Relaxed structures from a DFT study of these cases:
- an O vacancy with added H and OH near the interface of SiO2 on Si(001) (model 2)
- an O vacancy near the interface of SiO2 on Si(001) (model 2)

They can include metastable forms and reference structures, such as a clean host or a free molecule. Learned potentials proposed many of the starting structures, and made any amorphous part.

A periodic cell (H8O84Si167), relaxed in r2SCAN:
259
Lattice="12.1738 0 0 0 12.1738 0 0.0833 -0.0539 29.9199" pbc="T T T"
H 12.115 8.183 0.055
Si 9.064 6.951 0.21
Si 7.024 10.748 0.536
Si 4.111 5.25 0.663
O 7.846 7.933 0.664
Si 0.935 0.406 0.807
O 8.601 5.575 0.929
H 3.526 1.234 1.114
Si 10.063 3.009 1.091
O 3.865 6.8 1.057
Si 11.16 7.755 1.093
O 2.044 11.421 1.138
Si 4.911 1.762 1.215
Si 0.026 4.098 1.213
Si 10.908 11.642 1.252
Si 7.311 8.843 1.941
O 2.987 9.098 1.884
Si 6.144 0.054 2.209
Si 8.734 4.589 2.232
Si 1.134 2.333 2.291
Si 4.737 3.76 2.368
Si 3.54 7.648 2.414
Si 9.92 1.148 2.478
Si 12.054 6.066 2.462
Si 10.991 9.655 2.464
Si 2.512 10.563 2.451
Si 6.738 4.271 3.536
Si 5.586 7.997 3.509
Si 7.928 0.658 3.634
Si 9.029 9.186 3.621
Si 4.352 11.494 3.614
Si 2.957 3.002 3.677
Si 1.795 6.672 3.703
Si 10.273 5.456 3.821
Si 0.636 10.219 3.826
Si 11.647 1.81 3.87
Si 6.128 6.122 4.902
Si 3.677 1.161 4.976
Si 7.307 2.474 4.991
Si 9.637 7.346 5.045
Si 4.936 9.71 5.018
Si 8.488 10.99 5.018
Si 2.391 4.834 5.052
Si 0.049 12.103 5.124
Si 10.972 3.651 5.157
Si 1.22 8.425 5.168
Si 4.29 5.471 6.314
Si 1.892 0.558 6.416
Si 5.487 1.823 6.353
Si 9.112 3.029 6.427
Si 7.857 6.7 6.41
Si 11.5 7.881 6.434
Si 3.101 9.085 6.406
Si 6.702 10.354 6.408
Si 10.337 11.533 6.399
Si 0.617 4.264 6.487
Si 6.094 0.005 7.744
Si 4.881 3.649 7.725
Si 9.743 1.185 7.758
Si 1.251 2.392 7.774
Si 8.5 4.867 7.77
Si 12.142 6.082 7.821
Si 3.678 7.263 7.752
Si 7.279 8.528 7.777
Si 10.935 9.723 7.781
Si 2.477 10.913 7.772
Si 7.93 0.572 9.107
Si 11.586 1.77 9.12
Si 3.066 3.025 9.126
Si 6.689 4.24 9.133
Si 1.831 6.703 9.129
Si 5.463 7.909 9.141
Si 9.111 9.118 9.134
Si 0.617 10.324 9.116
Si 4.282 11.564 9.12
Si 10.32 5.452 9.16
Si 3.662 1.186 10.505
Si 7.307 2.374 10.462
Si 10.947 3.588 10.47
Si 2.44 4.861 10.468
Si 6.096 6.089 10.488
Si 9.726 7.309 10.494
Si 1.22 8.527 10.51
Si 4.856 9.752 10.492
Si 8.534 10.945 10.504
Si 12.195 12.125 10.514
Si 5.504 1.765 11.849
Si 9.126 2.946 11.827
Si 0.601 4.231 11.802
Si 4.268 5.472 11.831
Si 6.685 10.367 11.832
Si 1.849 0.544 11.894
Si 7.914 6.717 11.858
Si 11.542 7.928 11.861
Si 3.032 9.178 11.876
Si 10.374 11.509 11.892
Si 4.933 3.625 13.149
Si 8.513 4.811 13.103
Si 12.117 6.055 13.136
Si 1.249 2.421 13.161
Si 3.66 7.327 13.157
Si 7.32 8.595 13.198
Si 9.737 1.141 13.25
Si 10.977 9.712 13.331
Si 6.044 12.116 13.271
Si 2.412 10.919 13.378
Si 1.782 6.7 14.408
Si 11.618 1.808 14.527
Si 3.13 2.985 14.466
Si 6.745 4.254 14.522
Si 10.278 5.42 14.484
Si 5.498 7.951 14.508
Si 7.88 0.516 14.614
Si 9.092 9.187 14.665
Si 0.582 10.295 14.814
Si 4.27 11.486 14.752
Si 2.627 4.926 15.631
Si 6.32 6.185 15.804
Si 9.331 7.129 15.792
Si 7.432 2.452 15.857
Si 11.018 3.652 15.86
Si 3.686 1.26 15.977
Si 1.107 8.259 16.042
Si 12.146 0.109 16.074
Si 4.843 9.558 16.117
Si 8.478 10.978 16.177
O 7.831 6.657 16.411
Si 0.827 4.305 16.948
Si 4.22 5.997 17.038
Si 5.595 1.999 17.195
Si 9.378 2.612 17.221
Si 11.189 7.63 17.189
Si 10.095 0.237 17.323
Si 3.203 8.191 17.291
Si 1.854 0.745 17.392
Si 6.722 9.972 17.558
H 0.67 5.474 17.844
O 10.911 9.035 17.998
O 5.366 3.347 18.082
H 2.252 11.701 18.146
O 6.051 0.861 18.249
Si 1.558 2.813 18.532
H 10.835 5.77 18.492
O 11.216 6.651 18.532
O 9.158 3.457 18.649
Si 4.28 4.366 18.723
O 3.044 8.528 18.893
Si 6.042 11.639 19.047
O 2.955 3.485 19.077
Si 7.261 8.402 19.335
O 8.836 7.933 19.361
Si 10.163 8.871 19.44
O 6.31 7.071 19.47
O 4.543 11.409 19.633
Si 10.389 11.757 19.561
O 0.474 2.887 19.747
O 9.602 10.351 19.714
O 11.985 11.712 19.923
O 4.865 4.946 20.116
Si 8.906 3.315 20.253
O 7.081 11.8 20.289
O 7.823 2.142 20.496
Si 2.993 8.335 20.501
Si 5.419 6.368 20.649
O 11.203 8.605 20.622
H 6.989 9.189 20.562
O 9.643 0.41 20.739
O 2.306 0.07 20.763
O 10.331 3.03 20.961
O 8.266 4.609 20.994
O 4.167 7.334 21
O 1.545 7.796 20.956
Si 3.63 11.307 20.959
Si 8.066 0.645 21.06
Si 0.739 -0.024 21.192
Si 11.911 2.795 21.18
O 3.2 9.773 21.192
Si 0.065 7.876 21.599
O 0.155 1.357 21.789
O 11.683 6.375 21.778
O 6.313 6.023 21.96
O 4.519 11.753 22.223
O 0.209 3.892 22.251
Si 7.355 4.831 22.332
O 0.694 11.04 22.334
H 7.839 0.532 22.502
O 6.616 3.443 22.766
Si 12.025 5.306 22.926
O 12.23 8.653 23.034
Si 12.221 10.196 23.527
O 8.253 5.261 23.615
O 4.965 1.593 23.749
O 1.147 5.833 23.714
Si 4.581 0.029 23.767
O 10.715 10.749 23.777
O 10.83 5.271 23.996
Si 6.117 2.657 24.097
O 3.127 11.92 24.424
Si 9.442 4.792 24.619
O 5.7 11.407 24.606
O 9.541 3.176 24.72
O 8.201 10.653 24.748
O 7.322 1.856 24.844
O 0.974 10.408 24.85
O 6.322 8.89 24.944
O 3.235 5.237 25.006
O 5.611 6.364 24.959
Si 9.724 11.098 25.011
O 5.483 3.755 25.088
O 9.665 0.54 25.225
Si 1.65 5.422 25.179
Si 6.722 10.406 25.331
Si 8.833 1.917 25.44
Si 4.74 5.112 25.499
Si 2.377 10.952 25.473
O 0.981 3.989 25.591
Si 6.061 7.613 25.879
O 3.332 9.706 25.87
O 9.238 5.458 26.085
O 1.278 6.63 26.198
O 10.297 10.174 26.208
O 2.914 2.45 26.549
O 7.405 7.257 26.703
O 0.453 1.567 26.807
Si 1.382 2.92 26.752
O 4.879 7.919 26.941
O 2.117 11.73 26.864
O 8.778 2.236 27.022
O 6.671 10.555 26.964
O 4.721 5.17 27.117
H 3.63 2.671 27.156
Si 8.291 6.031 27.268
Si 3.743 9.004 27.28
O 12.022 8.517 27.496
Si 1.096 7.444 27.588
Si 11.117 9.88 27.56
Si 0.889 0.234 27.657
O 7.303 4.826 27.743
O 11.974 11.229 27.84
O 2.434 8.306 27.923
O 5.433 2.928 28.073
O 1.148 3.709 28.129
Si 5.771 4.52 28.145
O 5.513 0.306 28.259
O 4.419 10.071 28.309
Si 5.837 10.879 28.345
O 9.27 0.153 28.495
Si 8.876 1.725 28.535
O 9.153 6.594 28.523
O 0.928 6.292 28.735
O 9.992 9.786 28.75
Si 5.865 1.687 29.038
O 1.273 0.736 29.154
O 7.458 1.838 29.297
Si 1.315 4.795 29.291
O 9.885 2.646 29.399
O 5.497 5.132 29.608
Si 9.386 11.092 29.579
O 2.886 4.722 29.748

A periodic cell (H8O84Si167, charge +1, net moment 1 μB), relaxed in r2SCAN:
259
Lattice="12.1738 0 0 0 12.1738 0 0.0833 -0.0539 29.9199" pbc="T T T"
H 12.12 8.194 0.063
Si 9.06 6.958 0.205
Si 7.025 10.759 0.545
Si 4.096 5.255 0.668
O 7.845 7.946 0.658
Si 0.924 0.422 0.825
O 8.592 5.588 0.93
H 3.518 1.24 1.12
Si 10.051 3.019 1.095
O 3.846 6.805 1.058
Si 11.155 7.766 1.09
O 2.033 11.433 1.144
Si 4.904 1.769 1.22
Si 0.014 4.105 1.225
Si 10.901 11.657 1.266
Si 7.308 8.851 1.936
O 2.971 9.109 1.888
Si 6.138 0.063 2.216
Si 8.722 4.602 2.231
Si 1.123 2.345 2.306
Si 4.726 3.767 2.371
Si 3.526 7.658 2.413
Si 9.909 1.162 2.487
Si 12.042 6.078 2.464
Si 10.982 9.665 2.466
Si 2.501 10.574 2.455
Si 6.726 4.284 3.534
Si 5.576 8.011 3.502
Si 7.916 0.673 3.639
Si 9.02 9.198 3.62
Si 4.341 11.507 3.615
Si 2.947 3.015 3.683
Si 1.782 6.686 3.705
Si 10.26 5.469 3.821
Si 0.622 10.233 3.83
Si 11.635 1.823 3.88
Si 6.116 6.139 4.893
Si 3.664 1.173 4.977
Si 7.294 2.49 4.992
Si 9.625 7.361 5.044
Si 4.925 9.723 5.014
Si 8.478 11.004 5.017
Si 2.377 4.848 5.052
Si 0.033 12.116 5.133
Si 10.957 3.666 5.159
Si 1.207 8.44 5.168
Si 4.277 5.494 6.304
Si 1.879 0.574 6.42
Si 5.472 1.841 6.351
Si 9.097 3.044 6.426
Si 7.842 6.715 6.403
Si 11.485 7.899 6.433
Si 3.088 9.105 6.401
Si 6.689 10.37 6.402
Si 10.317 11.553 6.407
Si 0.601 4.281 6.486
Si 6.082 0.022 7.738
Si 4.866 3.676 7.711
Si 3.664 7.283 7.743
Si 9.719 1.206 7.768
Si 1.231 2.408 7.772
Si 8.487 4.884 7.762
Si 12.126 6.101 7.816
Si 7.263 8.542 7.766
Si 10.919 9.741 7.781
Si 2.468 10.929 7.774
Si 7.901 0.594 9.121
Si 11.565 1.791 9.124
Si 3.05 3.059 9.107
Si 6.674 4.258 9.119
Si 1.815 6.73 9.118
Si 5.449 7.928 9.129
Si 9.089 9.134 9.126
Si 0.601 10.349 9.112
Si 4.279 11.58 9.117
Si 10.302 5.473 9.154
Si 3.654 1.223 10.472
Si 7.263 2.403 10.471
Si 10.926 3.615 10.47
Si 2.42 4.891 10.455
Si 6.084 6.106 10.466
Si 9.705 7.329 10.487
Si 1.205 8.552 10.5
Si 4.86 9.766 10.491
Si 8.512 10.955 10.501
Si 12.176 12.146 10.517
Si 9.098 2.965 11.814
Si 0.58 4.278 11.799
Si 4.259 5.49 11.803
Si 7.89 6.737 11.846
Si 11.52 7.958 11.846
Si 1.851 0.604 11.854
Si 5.452 1.8 11.869
Si 3.022 9.209 11.853
Si 6.682 10.373 11.854
Si 10.35 11.506 11.888
Si 1.233 2.468 13.138
Si 8.454 4.825 13.085
Si 12.084 6.102 13.137
Si 3.664 7.348 13.109
Si 9.693 1.143 13.218
Si 4.852 3.661 13.177
Si 7.33 8.593 13.228
Si 10.966 9.715 13.345
Si 2.432 10.99 13.316
Si 6.018 12.14 13.266
Si 11.589 1.811 14.444
Si 1.775 6.788 14.361
Si 3.033 3.07 14.538
Si 6.694 4.242 14.516
Si 10.228 5.428 14.457
Si 5.471 7.969 14.497
Si 7.858 0.512 14.605
Si 9.115 9.152 14.736
Si 0.613 10.41 14.73
Si 4.25 11.529 14.749
Si 2.484 5.059 15.705
Si 10.901 3.601 15.772
Si 6.22 6.165 15.775
Si 7.381 2.433 15.859
Si 9.215 7.035 15.853
Si 1.489 8.533 15.856
Si 12.146 0.165 16.008
Si 3.652 1.304 15.985
Si 4.892 9.611 16.11
Si 8.488 10.981 16.17
O 7.716 6.6 16.431
Si 0.581 4.4 16.91
Si 4.17 6.062 17.049
H 11.866 8.144 17.139
Si 10.11 0.244 17.244
Si 5.553 2.013 17.217
Si 9.326 2.568 17.212
Si 3.315 8.29 17.32
Si 1.789 0.872 17.363
Si 10.839 7.131 17.538
Si 6.731 10.019 17.55
O 11.92 5.744 17.87
O 5.308 3.394 18.043
H 2.155 11.91 18.243
O 6.01 0.934 18.336
Si 1.451 2.953 18.511
O 9.14 3.35 18.668
Si 4.242 4.419 18.695
H 11.891 5.558 18.825
O 3.028 8.567 18.918
O 10.309 9.916 18.942
O 2.871 3.593 19
Si 5.984 11.653 19.024
O 10.327 7.286 19.062
Si 10.591 11.488 19.316
O 6.25 7.111 19.558
Si 6.897 8.622 19.552
O 4.492 11.41 19.613
O 0.43 3.046 19.774
O 12.124 11.681 19.84
Si 9.964 8.647 19.885
O 4.822 4.929 20.109
O 8.395 8.598 20.223
Si 8.899 3.142 20.267
O 7.028 11.633 20.269
O 7.995 1.834 20.498
Si 2.94 8.358 20.526
H 6.037 9.35 20.505
O 9.635 11.914 20.561
Si 5.343 6.343 20.691
O 2.347 0.054 20.837
O 1.41 7.966 20.908
Si 8.179 0.31 21.007
O 10.316 2.862 20.984
O 8.195 4.42 20.97
O 4.032 7.256 21.024
Si 3.668 11.293 20.997
O 10.963 8.75 21.13
Si 11.901 2.774 21.209
O 3.248 9.758 21.249
Si 0.771 12.105 21.184
O 0.193 1.331 21.738
O 11.739 6.405 21.806
Si 12.216 7.95 21.786
O 6.275 5.946 21.958
O 4.587 11.74 22.236
O 0.133 3.881 22.288
Si 7.313 4.74 22.314
O 0.644 10.99 22.317
H 8.058 0.2 22.461
O 6.572 3.363 22.748
Si 12.011 5.31 22.964
O 0.201 8.64 23.245
O 8.236 5.192 23.568
Si 12.236 10.224 23.603
O 1.147 5.812 23.734
Si 4.603 0.008 23.79
O 4.945 1.577 23.799
O 10.71 10.729 23.8
O 10.793 5.315 24
Si 6.111 2.627 24.121
O 3.141 11.9 24.42
Si 9.415 4.779 24.611
O 5.716 11.399 24.639
O 9.558 3.167 24.72
O 7.339 1.836 24.836
O 8.209 10.638 24.781
O 0.954 10.54 24.916
O 3.241 5.206 25.002
O 5.601 6.361 24.961
O 6.318 8.882 24.959
Si 9.728 11.09 25.04
O 5.517 3.756 25.097
O 9.678 0.534 25.232
Si 1.661 5.409 25.201
Si 8.845 1.909 25.445
Si 6.73 10.389 25.363
Si 4.745 5.1 25.506
Si 2.393 10.994 25.523
O 0.965 3.987 25.602
Si 6.042 7.606 25.892
O 3.302 9.712 25.904
O 9.187 5.453 26.066
O 1.304 6.623 26.213
O 10.31 10.178 26.237
O 2.915 2.496 26.539
O 7.377 7.25 26.729
O 0.453 1.562 26.816
Si 1.373 2.921 26.765
O 4.853 7.912 26.943
O 2.174 11.785 26.911
O 8.781 2.238 27.022
O 6.675 10.537 26.993
O 4.721 5.167 27.122
H 3.612 2.626 27.192
Si 8.272 6.023 27.277
Si 3.729 9.001 27.306
O 12.024 8.505 27.5
Si 1.097 7.435 27.605
Si 11.136 9.877 27.582
Si 0.905 0.244 27.682
O 7.298 4.814 27.765
O 12.019 11.212 27.854
O 2.428 8.3 27.957
O 5.423 2.922 28.083
O 1.13 3.701 28.143
Si 5.762 4.514 28.157
O 5.502 0.299 28.266
O 4.418 10.06 28.333
Si 5.833 10.873 28.367
O 9.282 0.156 28.494
Si 8.876 1.726 28.537
O 9.152 6.589 28.519
O 0.911 6.283 28.745
O 10.012 9.793 28.773
Si 5.86 1.68 29.043
O 1.26 0.766 29.177
O 7.455 1.826 29.295
Si 1.303 4.789 29.303
O 9.875 2.652 29.405
O 5.484 5.133 29.616
Si 9.391 11.101 29.587
O 2.874 4.718 29.753

A periodic cell (H8O84Si167, charge +1, net moment 1 μB), relaxed in r2SCAN:
259
Lattice="12.1738 0 0 0 12.1738 0 0.0833 -0.0539 29.9199" pbc="T T T"
H 12.116 8.178 0.069
Si 9.055 6.943 0.205
Si 7.009 10.744 0.539
Si 4.099 5.245 0.671
O 7.841 7.926 0.675
Si 0.918 0.404 0.823
O 8.593 5.567 0.925
H 3.51 1.231 1.121
Si 10.047 3.002 1.092
O 3.855 6.795 1.071
Si 11.148 7.75 1.093
Si 4.897 1.756 1.219
Si 0.011 4.091 1.221
O 2.023 11.416 1.158
Si 10.89 11.639 1.266
Si 7.298 8.841 1.938
O 2.962 9.093 1.905
Si 6.128 0.047 2.214
Si 8.718 4.586 2.231
Si 1.115 2.33 2.304
Si 4.722 3.753 2.373
Si 3.524 7.644 2.423
Si 9.898 1.143 2.487
Si 12.037 6.061 2.466
Si 10.97 9.647 2.469
Si 2.492 10.559 2.466
Si 6.721 4.271 3.538
Si 5.572 7.998 3.52
Si 7.907 0.658 3.642
Si 9.007 9.186 3.632
Si 4.336 11.495 3.623
Si 2.941 3.001 3.682
Si 1.772 6.667 3.713
Si 10.253 5.455 3.825
Si 0.607 10.219 3.839
Si 11.623 1.813 3.877
Si 6.113 6.123 4.904
Si 3.658 1.16 4.983
Si 7.287 2.476 4.997
Si 9.617 7.344 5.048
Si 4.916 9.71 5.024
Si 8.466 10.991 5.027
Si 2.376 4.83 5.056
Si 0.019 12.103 5.135
Si 10.952 3.655 5.164
Si 1.2 8.422 5.173
Si 4.269 5.479 6.315
Si 1.867 0.57 6.419
Si 5.464 1.831 6.357
Si 9.086 3.038 6.431
Si 7.832 6.707 6.419
Si 11.472 7.888 6.443
Si 3.076 9.095 6.413
Si 6.679 10.363 6.419
Si 10.309 11.543 6.415
Si 0.595 4.274 6.49
Si 4.861 3.66 7.723
Si 6.068 0.014 7.752
Si 9.716 1.199 7.769
Si 1.23 2.403 7.777
Si 8.48 4.875 7.775
Si 12.124 6.089 7.824
Si 3.656 7.267 7.753
Si 7.256 8.533 7.782
Si 10.911 9.726 7.791
Si 2.448 10.921 7.776
Si 7.898 0.594 9.119
Si 11.56 1.793 9.123
Si 3.042 3.052 9.122
Si 6.659 4.255 9.135
Si 1.805 6.723 9.132
Si 5.434 7.921 9.142
Si 9.082 9.133 9.145
Si 0.593 10.341 9.124
Si 4.252 11.587 9.122
Si 10.292 5.469 9.164
Si 3.642 1.22 10.498
Si 7.274 2.398 10.475
Si 10.927 3.61 10.477
Si 2.416 4.881 10.47
Si 6.068 6.099 10.488
Si 9.701 7.319 10.502
Si 1.193 8.539 10.517
Si 4.822 9.762 10.485
Si 8.508 10.963 10.509
Si 12.172 12.148 10.513
Si 9.095 2.977 11.832
Si 0.571 4.27 11.81
Si 4.234 5.497 11.838
Si 6.645 10.395 11.818
Si 1.831 0.591 11.878
Si 5.464 1.806 11.87
Si 7.876 6.732 11.857
Si 11.513 7.953 11.865
Si 3.006 9.199 11.876
Si 10.351 11.54 11.889
Si 8.485 4.836 13.116
Si 9.716 1.171 13.247
Si 1.228 2.459 13.158
Si 4.891 3.666 13.181
Si 12.083 6.085 13.156
Si 3.629 7.343 13.169
Si 7.275 8.614 13.174
Si 10.959 9.742 13.323
Si 2.41 10.969 13.341
Si 6.014 12.139 13.263
Si 1.743 6.739 14.429
Si 11.592 1.865 14.519
Si 3.073 3.03 14.508
Si 6.713 4.282 14.547
Si 10.239 5.45 14.508
Si 5.466 7.974 14.51
Si 7.851 0.534 14.6
Si 9.045 9.214 14.618
Si 0.598 10.364 14.758
Si 4.253 11.509 14.75
Si 2.553 4.971 15.692
Si 6.306 6.221 15.822
Si 9.309 7.181 15.784
Si 7.403 2.455 15.853
Si 10.98 3.686 15.883
Si 12.137 0.146 16.021
Si 3.663 1.277 15.977
Si 1.139 8.374 16.01
Si 4.828 9.577 16.126
Si 8.456 10.987 16.148
O 7.814 6.711 16.423
H 10.791 9.564 16.909
Si 0.719 4.428 17.045
Si 11.144 8.11 17.011
Si 4.193 6.027 17.059
Si 5.576 1.993 17.207
Si 9.343 2.598 17.218
Si 10.089 0.253 17.262
Si 3.19 8.225 17.321
Si 1.815 0.787 17.367
Si 6.72 9.957 17.55
O 0.509 5.838 17.9
O 5.356 3.36 18.062
H 2.207 11.766 18.16
O 6.03 0.865 18.275
Si 1.51 2.845 18.532
H 12.07 5.912 18.639
O 11.094 7.787 18.632
O 9.094 3.357 18.674
Si 4.261 4.361 18.716
O 3.006 8.535 18.923
O 2.937 3.474 19.036
Si 6.017 11.613 19.027
O 9.929 10.097 19.208
Si 7.13 8.407 19.419
Si 10.489 11.6 19.415
O 6.159 7.088 19.485
O 4.528 11.384 19.631
O 8.671 7.905 19.675
Si 10.142 8.577 19.679
O 0.493 2.869 19.801
O 12.064 11.642 19.858
O 4.828 4.895 20.13
Si 8.892 3.188 20.279
O 7.078 11.674 20.254
Si 2.929 8.328 20.533
O 7.895 1.954 20.558
H 6.731 9.226 20.586
O 9.653 0.035 20.665
Si 5.327 6.33 20.676
O 2.318 0.004 20.809
Si 8.126 0.432 21.05
O 10.323 2.874 20.955
O 8.24 4.485 21.002
O 4.019 7.228 21.033
O 1.416 7.947 20.951
Si 3.659 11.27 20.988
O 10.94 8.629 21.066
Si 11.902 2.705 21.211
O 3.273 9.729 21.242
Si 0.744 12.056 21.187
O 0.146 1.257 21.789
O 11.751 6.33 21.788
Si 12.195 7.884 21.769
O 6.292 5.986 21.938
O 4.557 11.744 22.235
O 0.145 3.809 22.297
Si 7.325 4.783 22.323
O 0.649 10.914 22.3
H 7.939 0.283 22.494
O 6.568 3.412 22.764
Si 12.021 5.246 22.948
O 0.12 8.584 23.235
O 8.23 5.224 23.598
Si 12.217 10.171 23.586
O 1.152 5.761 23.725
Si 4.587 0.016 23.784
O 4.943 1.584 23.784
O 10.707 10.721 23.798
O 10.806 5.276 23.994
Si 6.105 2.638 24.113
O 3.129 11.904 24.427
Si 9.419 4.779 24.613
O 5.702 11.402 24.632
O 9.539 3.164 24.726
O 7.325 1.833 24.83
O 8.198 10.633 24.775
O 0.955 10.481 24.894
O 3.232 5.187 25.03
O 5.59 6.354 24.96
O 6.308 8.879 24.954
Si 9.72 11.084 25.03
O 5.505 3.743 25.117
O 9.665 0.527 25.231
Si 1.649 5.384 25.2
Si 8.829 1.902 25.44
Si 6.717 10.39 25.35
Si 4.741 5.093 25.514
Si 2.381 10.967 25.503
O 0.961 3.963 25.619
Si 6.04 7.6 25.885
O 3.309 9.698 25.887
O 9.21 5.448 26.077
O 1.278 6.606 26.203
O 10.296 10.172 26.234
O 2.902 2.43 26.569
O 7.38 7.24 26.715
O 0.44 1.541 26.827
Si 1.369 2.894 26.775
O 4.859 7.907 26.946
O 2.145 11.741 26.901
O 8.761 2.22 27.023
O 6.662 10.536 26.984
O 4.726 5.167 27.132
H 3.619 2.648 27.174
Si 8.277 6.019 27.27
Si 3.724 8.99 27.292
O 12.011 8.491 27.502
Si 1.087 7.421 27.59
Si 11.12 9.862 27.577
Si 0.893 0.218 27.68
O 7.305 4.812 27.77
O 2.42 8.286 27.937
O 11.996 11.197 27.869
O 5.427 2.919 28.088
O 1.139 3.679 28.155
Si 5.77 4.511 28.16
O 5.49 0.293 28.269
O 4.403 10.052 28.326
Si 5.816 10.866 28.353
O 9.273 0.141 28.499
Si 8.866 1.71 28.535
O 9.146 6.592 28.521
O 0.908 6.272 28.74
O 9.995 9.772 28.771
Si 5.855 1.672 29.042
O 1.259 0.736 29.177
O 7.449 1.808 29.304
Si 1.302 4.781 29.3
O 9.868 2.636 29.404
O 5.488 5.122 29.624
Si 9.379 11.081 29.583
O 2.871 4.719 29.763
